Calculations on C49-TiSi2 with DFT (PBEsol) yield a density of states N(E) averaged over approximately E_F ± 0.4 eV of 0.283 states/eV per atom.
With MACE-MPA-0 (machine-learned potential), we obtain for Ba2CuO3 [Immm] a formation energy from the elements of -2.1 eV/atom.
Calculations on HfZrNi2Au2Si4 [P-4m2] (1:1 superlattice) with r2SCAN meta-GGA yield a density of states N(E) averaged over approximately E_F ± 0.4 eV of 0.347 states/eV per atom.
Calculations on SrY2H8 [P4/mmm] with r2SCAN meta-GGA yield a formation energy from the elements of -0.5 eV/atom.
With r2SCAN meta-GGA, we obtain for VW3 [Immm] a formation energy from the elements of -0.1 eV/atom.
Calculations on Cr2Ir2CoNi [Pm] (1 + 1 superlattice) with PBEsol+DMFT yield a maximum long-time d-shell magnetic moment in the paramagnetic phase of 0.312 Bohr magnetons, a largest instantaneous d-electron local moment of 2.058 Bohr magnetons and an effective mass enhancement of 1.374.
Calculations on CaLaTeSe [P4/mmm] (3 + 3 superlattice) with HSE06 hybrid DFT yield a density of states N(E) averaged over approximately E_F ± 0.4 eV of 0.298 states/eV per atom.
Calculations on La2FeRuGe2 [P-4m2] (1:1 superlattice) with HSE06 hybrid DFT yield a density of states N(E) averaged over approximately E_F ± 0.4 eV of 0.580 states/eV per atom, a Hill shear modulus of 37.84 GPa, a polycrystalline Young's modulus (Hill) of 95.56 GPa, a frequency of the highest optical mode at Γ in the computed cell of 267.4 cm-1, a ν_H of 0.263 and a v_L (polycrystal) of 3.966 km s⁻¹.
Calculations on Ti2W2Co2CuAg [Pm] (1:1 superlattice) with DFT (PBEsol) yield a density of states N(E) averaged over approximately E_F ± 0.4 eV of 0.825 states/eV per atom and a frequency of the highest optical mode at Γ in the computed cell of 317.9 cm-1.
Calculations on Zr2Ta2FeCo [P422] (2:2 superlattice) with EAM (force field) (remark: doubtful: it relaxed to a cell whose proportions differ from the given one's by over 8%) yield a bulk modulus B_0 of 149 GPa.
Calculations on Ti3Mn3O [P-31m] (2:2 superlattice) with GAM yield a density of states N(E) averaged over approximately E_F ± 0.4 eV of 0.777 states/eV per atom, a spin polarisation near the Fermi level of -13.83 % and a maximum site-projected spin moment of 3.385 Bohr magnetons.
With r2SCAN meta-GGA, we obtain for Gd4BiSbO4 [Pmmn] (2:2 superlattice) a bulk modulus B_0 of 74 GPa.
Calculations on Hg5ZnSeSTe4 [P3m1] (1:1 superlattice) with DFT-LDA (remark: doubtful: it includes the strain energy of another functional's geometry) yield a formation energy from the elements of -0.2 eV/atom.
With PBEsol+DMFT, we obtain for Ti2C [P-3m1] a maximum long-time d-shell magnetic moment in the paramagnetic phase of 0.109 Bohr magnetons, a largest instantaneous d-electron local moment of 1.561 Bohr magnetons and an effective mass enhancement of 1.134.
With PET-OMat-S (machine-learned potential), we obtain for TiV2Mo [Immm] a bulk modulus B_0 of 160 GPa.
With HSE06 hybrid DFT, we obtain for Fe4MnCoPt4Ni2 [P4mm] (2:2 superlattice) (remark: doubtful: it includes the strain energy of another functional's geometry) a formation energy from the elements of -0.4 eV/atom.